[r2SCAN] HfB [Cmcm]: calculated density = 12.18 g/cm^3, E_compound − E_competing phases = 25 meV per atom, E_coh per atom = 7.05 eV per atom, DOS at the Fermi level = 0.39 per eV per atom [lab value: HfB (cubic, Fm-3m): density = 12.8 g/cm³]
[r²SCAN+rVV10] PbBi8Sb4As3 [R3m]: calculated density = 8.52 g/cm^3, E_compound − E_competing phases = 42 meV per atom, E_coh per atom = 2.73 eV per atom, DOS at the Fermi level = 0.29 per eV per atom
[r2SCAN] pyrolusite (manganese dioxide): calculated density = 5.25 g/cm^3, E_coh per atom = 4.98 eV per atom [lab value: density = 5.06 g/cm³ (pyrolusite, from specific gravity), cohesive energy = 4.4716 eV per atom (tetragonal, 0 K)]
[r²SCAN+U] Ba3VO5 [I4/mcm]: calculated density = 5.74 g/cm^3, E_compound − E_competing phases = -7 meV per atom